Calculated properties

[r2SCAN+rVV10] a-SiO2 with an OH site density of 4.1 sites/nm², MoCl5 adsorbed on a full inhibitor layer of benzoic acid (bound by PhCOOH + OH* → C7H5O2* + H2O; 3.4 per nm²), less one molecule per cell,, slab cell with a surface area of 1.45 nm² (remark: not checked against measurements; one patch of a glass that a learned potential made; the slab has a lower form): adsorption energy of the intact molecule, negative when bound = -1.31 eV
[rev-vdW-DF2//r2SCAN+rVV10] clean copper (111) surface, bis(ethylcyclopentadienyl)ruthenium adsorbed on a full inhibitor layer of (dimethylamino)dimethyl(octyl)silane (bound by SiMe2(nOct)(NMe2) → SiC12H28N* + ½ H2; 1.3 per nm²), slab cell with a surface area of 1.48 nm² (remark: not checked against measurements): adsorption energy of the intact molecule, negative when bound = -0.68 eV
[rev-vdW-DF2//r2SCAN+rVV10] OH-terminated monoclinic HfO2(-111) (2.3 terminal and 2.3 bridging OH nm⁻²), MoO2Cl2 adsorbed on a full inhibitor layer of aniline (bound by aniline + OH* → C6H6N* + H2O; 4.6 per nm²), slab cell with a surface area of 1.31 nm² (remark: not checked against measurements): adsorption energy of the intact molecule, negative when bound = -0.27 eV
[r2SCAN+rVV10] bare TiN(100), tricarbonyl(trimethylenemethane)ruthenium adsorbed on a full inhibitor layer of diethyl sulfide (bound by Et2S → C2H5S* + C2H5*; 2.2 per nm²), 1.78 nm² cell (remark: not checked against measurements): adsorption energy of the intact molecule, negative when bound = -0.92 eV